{"compound": "carbon-doped oxide (SiCOH) with two CH3 for every three Si (amorphous Si27C18O45H54 model)", "system": "one NO molecule, at the saddle point of the hop through one cell's limiting aperture, centered 1.87 Å from the closest atom of the undeformed glass, nearest contact O–H 2.32 Å", "method": "r2SCAN+rVV10", "remark": "the glass is a bond-switching model; the search can miss sites where the gas takes an electron or reacts", "highest harmonic vibrational wavenumber of the guest in the rigid glass [1/cm]": 1970, "2nd highest harmonic vibrational wavenumber of the guest in the rigid glass [1/cm]": 190, "harmonic vibrational frequency of the guest's 3rd highest mode with the glass atoms frozen [1/cm]": 180, "rigid-host harmonic frequency ω of guest mode 4 (in descending order of frequency) [1/cm]": 130, "rigid-host harmonic frequency ω of guest mode 5 (in descending order of frequency) [1/cm]": 130}
{"compound": "amorphous Si4O5N2", "system": "one Cl2 molecule, at one cell's bottleneck, in a ring of 8 Si, 2 N and 6 O atoms, centred 1.82 Å from the nearest atom of the undisturbed glass, closest contact Cl to O 2.64 Å, at the transition state", "method": "r2SCAN+rVV10", "remark": "a learned potential made the glass; for the intact gas, which may also react with the glass", "highest harmonic vibrational wavenumber of the guest in the rigid glass [1/cm]": 550, "2nd highest harmonic vibrational wavenumber of the guest in the rigid glass [1/cm]": 240, "harmonic vibrational frequency of the guest's 3rd highest mode with the glass atoms frozen [1/cm]": 200, "rigid-host harmonic frequency ω of guest mode 4 (in descending order of frequency) [1/cm]": 180, "rigid-host harmonic frequency ω of guest mode 5 (in descending order of frequency) [1/cm]": 100}
{"compound": "hydrogenated silicon nitride glass (SiN:H, H atomic fraction 20%) represented by Si44N62H26", "system": "one NH3 molecule, transition state at a single cell's bottleneck: centre to nearest atom of the empty glass 0.63 Å, ring composition 6 Si and 6 N, shortest guest–glass separation H···N 1.76 Å", "method": "r2SCAN+rVV10", "remark": "the glass is a bond-switching model; for the intact gas, which may also react with the glass", "rigid-host harmonic frequency ω of guest mode 7 (in descending order of frequency) [1/cm]": 940, "rigid-host harmonic frequency ω of guest mode 8 (in descending order of frequency) [1/cm]": 820, "rigid-host harmonic frequency ω of guest mode 9 (in descending order of frequency) [1/cm]": 600, "rigid-host harmonic frequency ω of guest mode 10 (in descending order of frequency) [1/cm]": 500, "rigid-host harmonic frequency ω of guest mode 11 (in descending order of frequency) [1/cm]": 270}
{"compound": "low-density amorphous form of SiO2", "system": "one H2O molecule, at the saddle point of the hop through one cell's limiting aperture, centered 3.04 Å from the closest atom of the undeformed glass, nearest contact H–O 2.51 Å", "method": "r2SCAN+rVV10", "remark": "the glass is a bond-switching model; one of the path's saddles is unconfirmed, so the barrier may be too low; a lower path may be missing", "highest harmonic vibrational wavenumber of the guest in the rigid glass [1/cm]": 3880, "2nd highest harmonic vibrational wavenumber of the guest in the rigid glass [1/cm]": 3770, "harmonic vibrational frequency of the guest's 3rd highest mode with the glass atoms frozen [1/cm]": 1600, "rigid-host harmonic frequency ω of guest mode 4 (in descending order of frequency) [1/cm]": 300, "rigid-host harmonic frequency ω of guest mode 5 (in descending order of frequency) [1/cm]": 210, "rigid-host harmonic frequency ω of guest mode 6 (in descending order of frequency) [1/cm]": 90}
{"compound": "CH2-bridged OSG (SiCOH) with CH2 at 25% of the bridging sites (modeled as Si32C16O48H32)", "system": "one N2 molecule, transition state of the bottleneck hop in one glass model, through a ring of 8 Si, 2 C and 6 O, centred 1.65 Å from the closest atom of the undistorted host, tightest contact 2.45 Å from guest N to host H", "method": "r2SCAN+rVV10", "remark": "the glass is a bond-switching model", "highest harmonic vibrational wavenumber of the guest in the rigid glass [1/cm]": 2490, "2nd highest harmonic vibrational wavenumber of the guest in the rigid glass [1/cm]": 250, "harmonic vibrational frequency of the guest's 3rd highest mode with the glass atoms frozen [1/cm]": 230, "rigid-host harmonic frequency ω of guest mode 4 (in descending order of frequency) [1/cm]": 120, "rigid-host harmonic frequency ω of guest mode 5 (in descending order of frequency) [1/cm]": 100}
{"compound": "amorphous SiOCN with 11% H (modelled as Si40O40N18C10H14)", "system": "one H2O molecule, at one cell's lowest site, centred 1.89 Å from the nearest atom of the undisturbed glass, closest contact O to H 1.82 Å, at rest", "method": "r2SCAN+rVV10", "remark": "the glass is a bond-switching model; for the intact gas, which may also react with the glass", "highest harmonic vibrational wavenumber of the guest in the rigid glass [1/cm]": 3830, "2nd highest harmonic vibrational wavenumber of the guest in the rigid glass [1/cm]": 3610, "harmonic vibrational frequency of the guest's 3rd highest mode with the glass atoms frozen [1/cm]": 1600, "rigid-host harmonic frequency ω of guest mode 4 (in descending order of frequency) [1/cm]": 540, "rigid-host harmonic frequency ω of guest mode 5 (in descending order of frequency) [1/cm]": 370, "rigid-host harmonic frequency ω of guest mode 6 (in descending order of frequency) [1/cm]": 240}
{"compound": "amorphous SiO2 with one OH group to six Si (modelled as Si36O75H6)", "system": "one CH4 molecule, at one cell's bottleneck, in a ring of 10 Si and 10 O atoms, centred 2.37 Å from the nearest atom of the undisturbed glass, closest contact H to O 2.02 Å, at the transition state", "method": "r2SCAN+rVV10", "remark": "the glass is a bond-switching model", "highest harmonic vibrational wavenumber of the guest in the rigid glass [1/cm]": 3260, "2nd highest harmonic vibrational wavenumber of the guest in the rigid glass [1/cm]": 3190, "harmonic vibrational frequency of the guest's 3rd highest mode with the glass atoms frozen [1/cm]": 3180, "rigid-host harmonic frequency ω of guest mode 4 (in descending order of frequency) [1/cm]": 3070, "rigid-host harmonic frequency ω of guest mode 5 (in descending order of frequency) [1/cm]": 1570, "rigid-host harmonic frequency ω of guest mode 6 (in descending order of frequency) [1/cm]": 1560}
{"compound": "OSG network (SiCOH) of composition Si30C10O55H30 with a third as many CH3 groups as silicon atoms", "system": "one H2 molecule, at one cell's bottleneck, in a ring of 13 Si and 13 O atoms, centred 1.55 Å from the nearest atom of the undisturbed glass, closest contact H to H 2.10 Å, at the transition state", "method": "r2SCAN+rVV10", "remark": "the glass is a bond-switching model", "highest harmonic vibrational wavenumber of the guest in the rigid glass [1/cm]": 4430, "2nd highest harmonic vibrational wavenumber of the guest in the rigid glass [1/cm]": 510, "harmonic vibrational frequency of the guest's 3rd highest mode with the glass atoms frozen [1/cm]": 340, "rigid-host harmonic frequency ω of guest mode 4 (in descending order of frequency) [1/cm]": 230, "rigid-host harmonic frequency ω of guest mode 5 (in descending order of frequency) [1/cm]": 220}
{"compound": "hydrogenated amorphous silicon (a-Si:H) containing 10% hydrogen (H12Si108 supercell)", "system": "one HCl molecule, at rest in the lowest-energy site of one cell, centered 2.38 Å from the nearest atom of the pristine glass, shortest contact H–Si 2.23 Å", "method": "r2SCAN+rVV10", "remark": "a learned potential made the glass; for the intact gas, which may also react with the glass", "highest harmonic vibrational wavenumber of the guest in the rigid glass [1/cm]": 2000, "2nd highest harmonic vibrational wavenumber of the guest in the rigid glass [1/cm]": 550, "harmonic vibrational frequency of the guest's 3rd highest mode with the glass atoms frozen [1/cm]": 460, "rigid-host harmonic frequency ω of guest mode 4 (in descending order of frequency) [1/cm]": 160, "rigid-host harmonic frequency ω of guest mode 5 (in descending order of frequency) [1/cm]": 100, "rigid-host harmonic frequency ω of guest mode 6 (in descending order of frequency) [1/cm]": 60}
{"compound": "BPSG (Si28B6P4O75 model, Si:B:P = 14:3:2)", "system": "one CO2 molecule, geometry: transition state, site: bottleneck of one cell, ring atoms: 5 Si, 3 B, 1 P, 9 O, center to nearest atom of undisturbed glass: 1.69 Å, closest contact: C–O 2.37 Å", "method": "r2SCAN+rVV10", "remark": "the glass is a bond-switching model", "rigid-host harmonic frequency ω of guest mode 7 (in descending order of frequency) [1/cm]": 210, "rigid-host harmonic frequency ω of guest mode 8 (in descending order of frequency) [1/cm]": 150}
{"compound": "amorphous Al3O3N", "system": "one H2 molecule, at one cell's bottleneck, in a ring of 5 Al, 2 N and 3 O atoms, centred 1.67 Å from the nearest atom of the undisturbed glass, closest contact H to O 1.71 Å, at the transition state", "method": "r2SCAN+rVV10", "remark": "a learned potential made the glass; bonds of the glass change; for the intact gas, which may also react with the glass", "highest harmonic vibrational wavenumber of the guest in the rigid glass [1/cm]": 4160, "2nd highest harmonic vibrational wavenumber of the guest in the rigid glass [1/cm]": 1230, "harmonic vibrational frequency of the guest's 3rd highest mode with the glass atoms frozen [1/cm]": 920, "rigid-host harmonic frequency ω of guest mode 4 (in descending order of frequency) [1/cm]": 880, "rigid-host harmonic frequency ω of guest mode 5 (in descending order of frequency) [1/cm]": 620}
{"compound": "amorphous Si36F8O68 representing fluorosilicate glass (SiOF) with 7 at.% F", "system": "one H2O molecule, at rest in the lowest-energy site of one cell, centered 2.63 Å from the nearest atom of the pristine glass, shortest contact H–O 2.01 Å", "method": "r2SCAN+rVV10", "remark": "the glass is a bond-switching model", "highest harmonic vibrational wavenumber of the guest in the rigid glass [1/cm]": 3830, "2nd highest harmonic vibrational wavenumber of the guest in the rigid glass [1/cm]": 3730, "harmonic vibrational frequency of the guest's 3rd highest mode with the glass atoms frozen [1/cm]": 1590, "rigid-host harmonic frequency ω of guest mode 4 (in descending order of frequency) [1/cm]": 410, "rigid-host harmonic frequency ω of guest mode 5 (in descending order of frequency) [1/cm]": 360, "rigid-host harmonic frequency ω of guest mode 6 (in descending order of frequency) [1/cm]": 270}